Relaxed structures from a DFT study of O3 adsorbed on Rh(111) precovered with 1.9 (Cp) per nm²

They can include metastable forms and reference structures, such as a clean host or a free molecule. Learned potentials proposed many of the starting structures, and made any amorphous part.

A slab (C15H15O3Rh100), relaxed in rev-vdW-DF2 with the first 50 atoms held:
133
Lattice="13.4753 0 0 -6.7377 11.67 0 0 0 25" pbc="T T F"
Rh 0 1.556 6
Rh 2.695 1.556 6
Rh 5.39 1.556 6
Rh 8.085 1.556 6
Rh 10.78 1.556 6
Rh -1.347 3.89 6
Rh 1.348 3.89 6
Rh 4.043 3.89 6
Rh 6.738 3.89 6
Rh 9.433 3.89 6
Rh -2.695 6.224 6
Rh 0 6.224 6
Rh 2.695 6.224 6
Rh 5.39 6.224 6
Rh 8.085 6.224 6
Rh -4.043 8.558 6
Rh -1.347 8.558 6
Rh 1.348 8.558 6
Rh 4.043 8.558 6
Rh 6.738 8.558 6
Rh -5.39 10.892 6
Rh -2.695 10.892 6
Rh 0 10.892 6
Rh 2.695 10.892 6
Rh 5.39 10.892 6
Rh 1.348 0.778 8.2
Rh 4.043 0.778 8.2
Rh 6.738 0.778 8.2
Rh 9.433 0.778 8.2
Rh 12.128 0.778 8.2
Rh 0 3.112 8.2
Rh 2.695 3.112 8.2
Rh 5.39 3.112 8.2
Rh 8.085 3.112 8.2
Rh 10.78 3.112 8.2
Rh -1.347 5.446 8.2
Rh 1.348 5.446 8.2
Rh 4.043 5.446 8.2
Rh 6.738 5.446 8.2
Rh 9.433 5.446 8.2
Rh -2.695 7.78 8.2
Rh 0 7.78 8.2
Rh 2.695 7.78 8.2
Rh 5.39 7.78 8.2
Rh 8.085 7.78 8.2
Rh -4.043 10.114 8.2
Rh -1.347 10.114 8.2
Rh 1.348 10.114 8.2
Rh 4.043 10.114 8.2
Rh 6.738 10.114 8.2
Rh -1.355 7.003 10.312
Rh 2.696 0 10.368
Rh 8.088 0 10.367
Rh 10.776 -0.001 10.363
Rh 1.356 2.348 10.384
Rh 4.037 2.328 10.358
Rh 6.731 2.341 10.378
Rh 9.432 2.344 10.363
Rh -1.346 2.355 10.38
Rh -2.682 4.665 10.413
Rh 0.001 4.684 10.363
Rh 2.678 4.666 10.391
Rh 5.399 4.657 10.376
Rh 8.09 4.669 10.374
Rh 1.344 7.016 10.378
Rh 4.047 7.003 10.377
Rh 6.753 6.992 10.367
Rh 9.428 6.998 10.395
Rh -5.388 9.348 10.366
Rh -2.693 9.344 10.39
Rh 0.004 9.327 10.381
Rh 2.697 9.333 10.366
Rh 5.38 9.319 10.369
Rh -6.732 11.661 10.363
Rh -1.352 11.661 10.38
Rh -0.033 1.509 12.486
Rh 8.083 1.53 12.51
Rh 10.763 1.541 12.522
Rh 5.401 1.568 12.511
Rh 4.037 3.883 12.52
Rh 2.691 6.197 12.506
Rh 5.381 6.226 12.502
Rh 0.006 6.254 12.543
Rh 6.73 8.55 12.507
Rh -4.074 8.562 12.503
Rh -0.016 10.898 12.51
Rh 5.398 10.887 12.5
Rh 2.703 1.562 12.575
Rh -1.327 3.83 12.642
Rh 1.326 3.885 12.641
Rh 9.437 3.882 12.585
Rh -2.679 6.24 12.562
Rh -1.348 8.577 12.58
Rh 2.703 10.915 12.613
Rh 6.724 3.874 12.704
Rh 8.09 6.234 12.705
Rh 1.371 8.578 12.681
Rh 4.061 8.552 12.703
Rh -5.41 10.886 12.698
Rh -2.688 10.891 12.705
O -1.333 7.017 13.837
O -0.696 3.752 14.5
O 0.696 3.876 14.509
C 2.668 1.06 14.629
C 8.996 4.182 14.639
C 2.72 10.332 14.647
C 1.489 0.173 14.687
C 3.847 0.176 14.705
C 7.655 3.568 14.699
C 6.659 4.605 14.742
C 8.777 5.643 14.709
C 7.365 5.904 14.745
C 1.956 8.083 14.725
C 3.433 8.067 14.735
C 3.891 9.43 14.707
C 1.532 9.454 14.696
C -4.805 10.475 14.738
C -3.326 10.477 14.746
H 0.52 0.523 15.049
H 4.817 0.523 15.066
H 2.65 2.026 15.144
H 7.494 2.55 15.057
H 9.541 6.325 15.085
H 4.001 7.227 15.137
H 1.353 7.255 15.103
H 0.561 9.799 15.056
H 4.86 9.76 15.085
H 9.842 3.728 15.168
H 5.657 4.484 15.156
H 6.915 6.811 15.151
H -5.385 9.651 15.158
H -2.741 9.651 15.155
H 2.731 11.277 15.203

A slab (C15H15O3Rh100), relaxed in rev-vdW-DF2 with the first 50 atoms held:
133
Lattice="13.4753 0 0 -6.7377 11.67 0 0 0 25" pbc="T T F"
Rh 0 1.556 6
Rh 2.695 1.556 6
Rh 5.39 1.556 6
Rh 8.085 1.556 6
Rh 10.78 1.556 6
Rh -1.347 3.89 6
Rh 1.348 3.89 6
Rh 4.043 3.89 6
Rh 6.738 3.89 6
Rh 9.433 3.89 6
Rh -2.695 6.224 6
Rh 0 6.224 6
Rh 2.695 6.224 6
Rh 5.39 6.224 6
Rh 8.085 6.224 6
Rh -4.043 8.558 6
Rh -1.347 8.558 6
Rh 1.348 8.558 6
Rh 4.043 8.558 6
Rh 6.738 8.558 6
Rh -5.39 10.892 6
Rh -2.695 10.892 6
Rh 0 10.892 6
Rh 2.695 10.892 6
Rh 5.39 10.892 6
Rh 1.348 0.778 8.2
Rh 4.043 0.778 8.2
Rh 6.738 0.778 8.2
Rh 9.433 0.778 8.2
Rh 12.128 0.778 8.2
Rh 0 3.112 8.2
Rh 2.695 3.112 8.2
Rh 5.39 3.112 8.2
Rh 8.085 3.112 8.2
Rh 10.78 3.112 8.2
Rh -1.347 5.446 8.2
Rh 1.348 5.446 8.2
Rh 4.043 5.446 8.2
Rh 6.738 5.446 8.2
Rh 9.433 5.446 8.2
Rh -2.695 7.78 8.2
Rh 0 7.78 8.2
Rh 2.695 7.78 8.2
Rh 5.39 7.78 8.2
Rh 8.085 7.78 8.2
Rh -4.043 10.114 8.2
Rh -1.347 10.114 8.2
Rh 1.348 10.114 8.2
Rh 4.043 10.114 8.2
Rh 6.738 10.114 8.2
Rh 1.354 2.326 10.337
Rh -4.044 7.008 10.348
Rh 0.011 9.335 10.349
Rh 0.018 0.002 10.394
Rh 2.696 0.003 10.395
Rh 8.089 0.015 10.368
Rh 10.79 0.017 10.371
Rh -1.353 2.345 10.431
Rh 4.029 2.331 10.381
Rh 6.739 2.321 10.374
Rh 9.438 2.332 10.375
Rh 10.79 4.647 10.385
Rh 0.01 4.659 10.353
Rh 2.703 4.666 10.363
Rh 5.397 4.676 10.373
Rh 8.094 4.658 10.358
Rh -1.325 6.988 10.37
Rh 1.347 6.987 10.389
Rh 4.041 7.002 10.366
Rh 6.72 6.995 10.373
Rh -2.697 9.341 10.357
Rh 2.71 9.337 10.374
Rh 5.374 9.338 10.372
Rh 8.07 9.346 10.368
Rh -1.359 11.666 10.367
Rh 5.381 1.551 12.508
Rh 1.38 3.919 12.53
Rh 4.074 3.877 12.508
Rh 6.725 3.899 12.505
Rh 8.084 6.219 12.508
Rh -2.753 6.266 12.497
Rh -4.056 8.529 12.5
Rh -1.328 8.555 12.5
Rh 1.325 8.591 12.509
Rh 6.733 8.56 12.498
Rh 0.003 10.877 12.505
Rh 2.695 10.876 12.505
Rh 5.399 10.902 12.52
Rh -0.026 1.548 12.569
Rh 9.419 3.898 12.612
Rh -1.361 3.974 12.615
Rh -0.02 6.233 12.617
Rh 2.687 6.218 12.565
Rh 8.058 1.551 12.686
Rh 10.779 1.551 12.703
Rh 5.394 6.218 12.7
Rh 4.036 8.574 12.699
Rh -5.401 10.854 12.731
Rh -2.656 10.87 12.66
Rh 2.721 1.551 12.829
O 1.17 2.483 13.83
O -1.079 4.556 14.485
O -0.329 5.727 14.493
C 9.445 3.274 14.65
C 3.107 6.485 14.623
C 10.056 0.983 14.734
C 8.584 1.06 14.722
C 10.575 2.319 14.725
C 8.221 2.452 14.694
C 4.459 5.898 14.693
C 5.433 6.955 14.742
C 3.295 7.948 14.688
C 4.702 8.241 14.739
C -4.647 10.09 14.691
C -3.17 10.084 14.656
C -2.717 11.445 14.735
C 2.853 0.669 14.772
C -5.08 11.457 14.78
H 7.263 2.842 15.045
H -2.581 9.22 14.969
H 5 0.072 15.114
H 10.595 0.116 15.117
H 7.955 0.259 15.113
H 11.551 2.599 15.12
H 4.636 4.883 15.054
H 2.258 6.009 15.127
H 2.513 8.617 15.052
H -5.221 9.237 15.056
H 0.711 0.108 15.214
H 9.499 4.224 15.193
H 6.434 6.851 15.164
H 5.13 9.152 15.162
H 2.869 1.564 15.402

A slab (C15H15O3Rh100), relaxed in rev-vdW-DF2 with the first 50 atoms held:
133
Lattice="13.4753 0 0 -6.7377 11.67 0 0 0 25" pbc="T T F"
Rh 0 1.556 6
Rh 2.695 1.556 6
Rh 5.39 1.556 6
Rh 8.085 1.556 6
Rh 10.78 1.556 6
Rh -1.347 3.89 6
Rh 1.348 3.89 6
Rh 4.043 3.89 6
Rh 6.738 3.89 6
Rh 9.433 3.89 6
Rh -2.695 6.224 6
Rh 0 6.224 6
Rh 2.695 6.224 6
Rh 5.39 6.224 6
Rh 8.085 6.224 6
Rh -4.043 8.558 6
Rh -1.347 8.558 6
Rh 1.348 8.558 6
Rh 4.043 8.558 6
Rh 6.738 8.558 6
Rh -5.39 10.892 6
Rh -2.695 10.892 6
Rh 0 10.892 6
Rh 2.695 10.892 6
Rh 5.39 10.892 6
Rh 1.348 0.778 8.2
Rh 4.043 0.778 8.2
Rh 6.738 0.778 8.2
Rh 9.433 0.778 8.2
Rh 12.128 0.778 8.2
Rh 0 3.112 8.2
Rh 2.695 3.112 8.2
Rh 5.39 3.112 8.2
Rh 8.085 3.112 8.2
Rh 10.78 3.112 8.2
Rh -1.347 5.446 8.2
Rh 1.348 5.446 8.2
Rh 4.043 5.446 8.2
Rh 6.738 5.446 8.2
Rh 9.433 5.446 8.2
Rh -2.695 7.78 8.2
Rh 0 7.78 8.2
Rh 2.695 7.78 8.2
Rh 5.39 7.78 8.2
Rh 8.085 7.78 8.2
Rh -4.043 10.114 8.2
Rh -1.347 10.114 8.2
Rh 1.348 10.114 8.2
Rh 4.043 10.114 8.2
Rh 6.738 10.114 8.2
Rh 1.345 2.33 10.315
Rh 8.084 0.014 10.371
Rh 10.788 0.018 10.372
Rh -1.351 2.344 10.439
Rh 4.037 2.337 10.361
Rh 6.746 2.323 10.369
Rh 9.438 2.33 10.375
Rh -2.685 4.649 10.389
Rh 0.009 4.66 10.358
Rh 2.696 4.674 10.366
Rh 5.4 4.68 10.367
Rh 8.099 4.663 10.358
Rh -4.042 7.003 10.35
Rh -1.327 6.993 10.376
Rh 1.344 6.991 10.391
Rh 4.04 7.004 10.366
Rh 6.722 6.999 10.374
Rh -2.702 9.338 10.365
Rh 0.007 9.336 10.354
Rh 2.709 9.34 10.374
Rh 5.375 9.336 10.375
Rh 8.08 9.338 10.37
Rh -6.725 11.668 10.394
Rh -4.046 11.663 10.394
Rh -1.364 11.662 10.373
Rh 5.375 1.553 12.511
Rh 1.382 3.899 12.549
Rh 4.082 3.885 12.495
Rh 6.726 3.901 12.503
Rh 8.086 6.217 12.504
Rh -2.748 6.258 12.493
Rh -1.332 8.563 12.51
Rh 1.32 8.595 12.511
Rh 6.726 8.556 12.498
Rh -0.012 10.892 12.512
Rh 2.688 10.88 12.507
Rh 5.392 10.908 12.518
Rh -0.015 1.543 12.592
Rh 2.712 1.59 12.57
Rh 9.423 3.898 12.612
Rh -1.353 3.968 12.623
Rh -0.019 6.231 12.62
Rh 2.686 6.216 12.56
Rh -4.047 8.539 12.571
Rh 8.051 1.557 12.684
Rh 10.78 1.552 12.703
Rh 5.395 6.223 12.706
Rh 4.028 8.576 12.699
Rh -5.407 10.86 12.718
Rh -2.682 10.9 12.705
O 1.321 2.37 13.818
O -1.065 4.547 14.492
O -0.324 5.726 14.496
C 9.457 3.277 14.65
C 3.098 6.459 14.621
C -3.997 9.017 14.629
C 10.032 0.977 14.735
C 8.562 1.077 14.724
C 10.573 2.304 14.726
C 8.22 2.473 14.692
C 4.461 5.898 14.694
C 5.414 6.974 14.745
C 3.257 7.924 14.684
C 4.657 8.246 14.741
C -5.192 9.878 14.711
C -2.835 9.926 14.695
C -4.782 11.249 14.761
C -3.305 11.281 14.752
H 7.268 2.878 15.038
H 2.46 8.579 15.041
H -1.856 9.596 15.047
H 10.56 0.102 15.116
H 7.917 0.288 15.115
H 11.551 2.569 15.127
H 4.655 4.888 15.059
H 2.256 5.967 15.119
H -3.967 8.051 15.145
H 7.322 9.512 15.074
H 1.359 0.4 15.158
H 3.997 0.448 15.165
H 9.525 4.226 15.193
H 6.415 6.888 15.172
H 5.054 9.164 15.179

A slab (C15H15O3Rh100), relaxed in rev-vdW-DF2 with the first 50 atoms held:
133
Lattice="13.4753 0 0 -6.7377 11.67 0 0 0 25" pbc="T T F"
Rh 0 1.556 6
Rh 2.695 1.556 6
Rh 5.39 1.556 6
Rh 8.085 1.556 6
Rh 10.78 1.556 6
Rh -1.347 3.89 6
Rh 1.348 3.89 6
Rh 4.043 3.89 6
Rh 6.738 3.89 6
Rh 9.433 3.89 6
Rh -2.695 6.224 6
Rh 0 6.224 6
Rh 2.695 6.224 6
Rh 5.39 6.224 6
Rh 8.085 6.224 6
Rh -4.043 8.558 6
Rh -1.347 8.558 6
Rh 1.348 8.558 6
Rh 4.043 8.558 6
Rh 6.738 8.558 6
Rh -5.39 10.892 6
Rh -2.695 10.892 6
Rh 0 10.892 6
Rh 2.695 10.892 6
Rh 5.39 10.892 6
Rh 1.348 0.778 8.2
Rh 4.043 0.778 8.2
Rh 6.738 0.778 8.2
Rh 9.433 0.778 8.2
Rh 12.128 0.778 8.2
Rh 0 3.112 8.2
Rh 2.695 3.112 8.2
Rh 5.39 3.112 8.2
Rh 8.085 3.112 8.2
Rh 10.78 3.112 8.2
Rh -1.347 5.446 8.2
Rh 1.348 5.446 8.2
Rh 4.043 5.446 8.2
Rh 6.738 5.446 8.2
Rh 9.433 5.446 8.2
Rh -2.695 7.78 8.2
Rh 0 7.78 8.2
Rh 2.695 7.78 8.2
Rh 5.39 7.78 8.2
Rh 8.085 7.78 8.2
Rh -4.043 10.114 8.2
Rh -1.347 10.114 8.2
Rh 1.348 10.114 8.2
Rh 4.043 10.114 8.2
Rh 6.738 10.114 8.2
Rh 5.383 0.003 10.381
Rh 10.779 -0.001 10.372
Rh 1.345 2.326 10.356
Rh 4.046 2.347 10.371
Rh 6.742 2.34 10.383
Rh 9.441 2.325 10.368
Rh 12.113 2.324 10.375
Rh -2.699 4.674 10.355
Rh 0.001 4.666 10.354
Rh 2.71 4.661 10.369
Rh 5.394 4.667 10.372
Rh 8.075 4.659 10.379
Rh -1.348 7.017 10.372
Rh 1.355 7.002 10.356
Rh 4.053 7.005 10.367
Rh 6.734 6.999 10.366
Rh 9.426 7.008 10.369
Rh -5.383 9.332 10.365
Rh -2.695 9.337 10.372
Rh -0.012 9.334 10.369
Rh 2.692 9.347 10.377
Rh 5.391 9.342 10.367
Rh -4.027 11.666 10.375
Rh 1.352 11.66 10.379
Rh 6.736 11.661 10.371
Rh 5.385 1.547 12.511
Rh 0.022 1.58 12.512
Rh 2.68 1.565 12.52
Rh 8.077 1.566 12.507
Rh -1.344 3.904 12.525
Rh 1.335 3.887 12.52
Rh 9.449 3.898 12.516
Rh -2.69 6.193 12.513
Rh 0.007 6.213 12.52
Rh 2.666 6.232 12.509
Rh 8.105 6.234 12.515
Rh 1.344 8.538 12.515
Rh 4.039 8.534 12.511
Rh 6.739 8.561 12.52
Rh -5.405 10.905 12.512
Rh 0.011 10.895 12.507
Rh 5.391 6.246 12.601
Rh -4.059 8.549 12.606
Rh 5.408 10.889 12.595
Rh 10.789 1.572 12.698
Rh 4.022 3.893 12.685
Rh 6.751 3.893 12.692
Rh -1.341 8.537 12.685
Rh -2.702 10.907 12.69
Rh 2.688 10.874 12.689
C 5.391 5.684 14.638
C -3.553 8.835 14.641
C 4.929 11.178 14.635
C 11.458 0.971 14.702
C 10.048 1.241 14.737
C 4.63 3.437 14.729
C 6.107 3.421 14.732
C 4.203 4.808 14.694
C 6.562 4.782 14.7
C -2.198 8.247 14.697
C -1.229 9.307 14.724
C -3.362 10.299 14.701
C -1.956 10.592 14.723
C 3.582 10.575 14.69
C 2.596 11.619 14.732
H 12.221 1.653 15.082
H 9.601 2.147 15.149
H 7.532 5.112 15.077
H 3.236 5.155 15.061
H -2.012 7.237 15.067
H -0.221 9.211 15.13
H 3.411 9.561 15.056
H -4.125 10.976 15.088
H -1.521 11.507 15.132
H 4.055 2.613 15.151
H 6.659 2.576 15.152
H 5.399 6.633 15.186
H -4.376 8.365 15.193
H 5.758 10.718 15.183
H 1.597 11.514 15.156
O 6.853 0.823 16.497
O 4.709 1.176 17.018
O 5.921 0.911 17.441

A slab (C15H15O3Rh100, net moment 0.6 μB), relaxed in rev-vdW-DF2 with the first 50 atoms held:
133
Lattice="13.4753 0 0 -6.7377 11.67 0 0 0 25" pbc="T T F"
Rh 0 1.556 6
Rh 2.695 1.556 6
Rh 5.39 1.556 6
Rh 8.085 1.556 6
Rh 10.78 1.556 6
Rh -1.347 3.89 6
Rh 1.348 3.89 6
Rh 4.043 3.89 6
Rh 6.738 3.89 6
Rh 9.433 3.89 6
Rh -2.695 6.224 6
Rh 0 6.224 6
Rh 2.695 6.224 6
Rh 5.39 6.224 6
Rh 8.085 6.224 6
Rh -4.043 8.558 6
Rh -1.347 8.558 6
Rh 1.348 8.558 6
Rh 4.043 8.558 6
Rh 6.738 8.558 6
Rh -5.39 10.892 6
Rh -2.695 10.892 6
Rh 0 10.892 6
Rh 2.695 10.892 6
Rh 5.39 10.892 6
Rh 1.348 0.778 8.2
Rh 4.043 0.778 8.2
Rh 6.738 0.778 8.2
Rh 9.433 0.778 8.2
Rh 12.128 0.778 8.2
Rh 0 3.112 8.2
Rh 2.695 3.112 8.2
Rh 5.39 3.112 8.2
Rh 8.085 3.112 8.2
Rh 10.78 3.112 8.2
Rh -1.347 5.446 8.2
Rh 1.348 5.446 8.2
Rh 4.043 5.446 8.2
Rh 6.738 5.446 8.2
Rh 9.433 5.446 8.2
Rh -2.695 7.78 8.2
Rh 0 7.78 8.2
Rh 2.695 7.78 8.2
Rh 5.39 7.78 8.2
Rh 8.085 7.78 8.2
Rh -4.043 10.114 8.2
Rh -1.347 10.114 8.2
Rh 1.348 10.114 8.2
Rh 4.043 10.114 8.2
Rh 6.738 10.114 8.2
Rh 5.383 0.003 10.381
Rh 10.779 -0.001 10.372
Rh 1.345 2.326 10.355
Rh 4.046 2.347 10.371
Rh 6.742 2.34 10.383
Rh 9.441 2.325 10.368
Rh 12.113 2.323 10.376
Rh -2.699 4.674 10.355
Rh 0.001 4.666 10.354
Rh 2.71 4.661 10.369
Rh 5.394 4.667 10.372
Rh 8.076 4.659 10.379
Rh -1.349 7.017 10.372
Rh 1.355 7.002 10.356
Rh 4.053 7.005 10.367
Rh 6.734 6.999 10.366
Rh 9.426 7.008 10.369
Rh -5.384 9.332 10.365
Rh -2.695 9.337 10.372
Rh -0.012 9.334 10.368
Rh 2.692 9.347 10.377
Rh 5.391 9.342 10.367
Rh -4.027 11.666 10.375
Rh 1.352 11.66 10.38
Rh 6.736 11.661 10.371
Rh 5.385 1.547 12.512
Rh 0.022 1.58 12.512
Rh 2.68 1.565 12.52
Rh 8.077 1.566 12.507
Rh -1.344 3.904 12.525
Rh 1.335 3.887 12.52
Rh 9.448 3.898 12.516
Rh -2.69 6.193 12.513
Rh 0.007 6.213 12.52
Rh 2.666 6.231 12.509
Rh 8.105 6.234 12.515
Rh 1.343 8.538 12.515
Rh 4.038 8.534 12.511
Rh 6.739 8.561 12.52
Rh -5.405 10.905 12.512
Rh 0.011 10.895 12.508
Rh 5.39 6.246 12.601
Rh -4.058 8.547 12.607
Rh 5.408 10.89 12.595
Rh 10.788 1.572 12.698
Rh 4.022 3.894 12.685
Rh 6.751 3.893 12.691
Rh -1.34 8.537 12.685
Rh -2.703 10.906 12.688
Rh 2.688 10.873 12.688
C 5.385 5.684 14.638
C -3.548 8.83 14.642
C 4.931 11.183 14.635
C 11.452 0.975 14.703
C 10.04 1.237 14.737
C 4.636 3.434 14.728
C 6.113 3.425 14.732
C 4.201 4.801 14.694
C 6.56 4.789 14.699
C -2.188 8.25 14.697
C -1.227 9.317 14.723
C -3.366 10.295 14.7
C -1.962 10.597 14.722
C 3.587 10.573 14.689
C 2.595 11.611 14.732
H 12.211 1.66 15.085
H 9.589 2.14 15.149
H 3.233 5.144 15.062
H 7.529 5.124 15.073
H -1.996 7.243 15.07
H -0.218 9.228 15.128
H 3.422 9.557 15.053
H -4.134 10.968 15.086
H -1.533 11.514 15.132
H 4.068 2.605 15.151
H 6.666 2.582 15.154
H 5.388 6.633 15.186
H -4.367 8.355 15.194
H 5.762 10.727 15.183
H 1.597 11.503 15.158
O 6.847 0.813 16.439
O 4.712 1.18 17.011
O 5.933 0.91 17.41
